DFT results

* calcium tantalum oxynitride [Cc]: DFT-HSE06 theoretical direct band gap 2.49 eV [experiment: CaTaO2N (Pnma): optical gap = 2.4 eV (powder, diffuse reflectance onset)]
* MgLiGe [Pmmn]: DFT-PBEsol magnetization M 0.00 μB/atom
* La2O2Se [I4/mmm]: DFT-r2SCAN magnetization M 0.00 μB/atom
* Bi2PbCd [P4/mmm]: r2SCAN+rVV10 E_f 0.12 eV atom⁻¹
* MoNbSe4 [Pm]: r2SCAN with spin-orbit coupling average band spin splitting at the Fermi energy calculated with r2SCAN 86 meV
* disodium peroxide [P-62m]: r2SCAN+rVV10 magnetization M 0.00 μB/atom
* NaTiON [Pmmn]: DFT-r2SCAN average electron effective mass 0.38 m_0
* AlTh3Si3H2 [P-62m]: DFT-r2SCAN E_f -0.60 eV atom⁻¹
* SrCu2SiAs [I4mm]: DFT-r2SCAN theoretical electronic band gap 0.00 eV
* CuSrN [Cmcm]: r2SCAN+rVV10 magnetization M 0.00 μB/atom
* NaHfF5 [R-3]: r2SCAN, of the electrons alone, at long wavelengths optical index n 1.501, birefringence δ 0.008
* AlBaSi [P2_13]: DFT-r2SCAN mean atomic volume 28.1 A^3/atom